Calculated properties

## amorphous As31Te56.6Se12.4
r2SCAN+D3 results
remark: a learned potential made the glass
formation energy: 0.0912 eV per atom